Calculated properties

Formula  Symmetry  Method  Result  experiment
orthorhombic Al1 F5 Pb1  Cmmm, orthorhombic  r²SCAN+rVV10  mass per unit volume 6.22 g/cm^3; atomisation energy per atom 4.86 eV per atom  -
NdRhIn5  P4/mmm  r²SCAN  mass per unit volume 8.29 g/cm^3; decomposition energy (negative if stable) -29 meV per atom; N(E_F) 0.30 per eV per atom  -
cubic Er1 Tl3  Pm-3m, cubic  PBE  mass per unit volume 12.00 g/cm^3; decomposition energy (negative if stable) -10 meV per atom; N(E_F) 0.52 per eV per atom  -
tetragonal Ba2 Fe1 O6 Sn1  P4/mmm, tetragonal  r²SCAN  mass per unit volume 6.86 g/cm^3; decomposition energy (negative if stable) 52 meV per atom; atomisation energy per atom 5.22 eV per atom; N(E_F) 0.03 per eV per atom  -
FePdCl4  C2/c  r²SCAN+U  mass per unit volume 3.67 g/cm^3; decomposition energy (negative if stable) 40 meV per atom  -
Li2HgSc2Te5  R3m  r²SCAN+rVV10  mass per unit volume 5.73 g/cm^3; atomisation energy per atom 3.60 eV per atom  -
rhombohedral Rh1 Te6  R-3, rhombohedral  r²SCAN+rVV10  mass per unit volume 7.47 g/cm^3; decomposition energy (negative if stable) 49 meV per atom; atomisation energy per atom 3.14 eV per atom; N(E_F) 0.47 per eV per atom  -
FeCo4  P63/mmc  r²SCAN  mass per unit volume 8.77 g/cm^3; decomposition energy (negative if stable) 107 meV per atom; atomisation energy per atom 4.70 eV per atom; N(E_F) 0.61 per eV per atom  -
AgGaTe2  P41212  r²SCAN  mass per unit volume 5.55 g/cm^3; atomisation energy per atom 2.84 eV per atom  AgGaTe2 (I-42d): cohesive energy = 2.81 eV per atom (mass spectrometry); AgGaTe2 (chalcopyrite, I-42d): density = 6.05 g/cm³ (X-ray)
orthorhombic Na3 Ni1 O4  Pmn2_1, orthorhombic  r²SCAN+U  mass per unit volume 3.09 g/cm^3  -
tetragonal Ge1 La1 Mn1  P4/nmm, tetragonal  r²SCAN  mass per unit volume 6.45 g/cm^3; atomisation energy per atom 4.36 eV per atom  -
monoclinic F1 O2 Sb1  C2/m, monoclinic  r²SCAN+rVV10  mass per unit volume 5.66 g/cm^3; decomposition energy (negative if stable) 64 meV per atom; atomisation energy per atom 4.07 eV per atom  -
trigonal B6 Cr1 Mo1 Re1  P3m1, trigonal  r²SCAN  mass per unit volume 8.50 g/cm^3; decomposition energy (negative if stable) 17 meV per atom; atomisation energy per atom 6.38 eV per atom; N(E_F) 0.28 per eV per atom  -
orthorhombic Cu1 Si1 Ti1  Pnma, orthorhombic  r²SCAN  mass per unit volume 5.68 g/cm^3; decomposition energy (negative if stable) -39 meV per atom; atomisation energy per atom 4.99 eV per atom; N(E_F) 0.56 per eV per atom  -
Co5O8  F-43m  r²SCAN  mass per unit volume 5.58 g/cm^3; decomposition energy (negative if stable) 57 meV per atom; atomisation energy per atom 4.78 eV per atom; N(E_F) 0.75 per eV per atom  -
tetragonal Lu1 Os2 Si2  I4/mmm, tetragonal  PBEsol  mass per unit volume 12.65 g/cm^3; N(E_F) 0.54 per eV per atom  -
hexagonal Al4 I3 La8 Ni4  P-6m2, hexagonal  r²SCAN  mass per unit volume 5.23 g/cm^3; decomposition energy (negative if stable) 49 meV per atom; atomisation energy per atom 4.30 eV per atom; N(E_F) 0.61 per eV per atom  -
monoclinic Cr5 K1 Se2 Te6  C2/m, monoclinic  r²SCAN  mass per unit volume 5.55 g/cm^3; decomposition energy (negative if stable) -10 meV per atom; atomisation energy per atom 3.32 eV per atom  -
tetragonal Br1 F5 Os1  P4/n, tetragonal  r²SCAN  mass per unit volume 4.77 g/cm^3; decomposition energy (negative if stable) 56 meV per atom; atomisation energy per atom 3.58 eV per atom; N(E_F) 0.66 per eV per atom  -
FeBr2·2H2O  C2/m  r²SCAN+U+rVV10  mass per unit volume 3.37 g/cm^3; decomposition energy (negative if stable) -26 meV per atom  -
orthorhombic Mn2 O3  Pmmn, orthorhombic  r²SCAN+U  mass per unit volume 4.79 g/cm^3; decomposition energy (negative if stable) 70 meV per atom  Mn2 O3 (phase not stated): density = 4.89 g/cm³ (298 K)
cubic Fe1 P1 S1  P2_13, cubic  PBE  mass per unit volume 4.77 g/cm^3; decomposition energy (negative if stable) 183 meV per atom; atomisation energy per atom 4.20 eV per atom; N(E_F) 0.59 per eV per atom  Fe1 P1 S1 (arsenopyrite type, P21/c): density = 4.84 g/cm³ (298 K, X-ray density)
tetragonal Al1 F8 Rb2 Sc1  I4/mmm, tetragonal  r²SCAN+rVV10  mass per unit volume 3.51 g/cm^3; atomisation energy per atom 5.19 eV per atom  -
BaYCuS3  Cmcm  r²SCAN  mass per unit volume 4.61 g/cm^3; decomposition energy (negative if stable) -59 meV per atom; atomisation energy per atom 5.14 eV per atom  -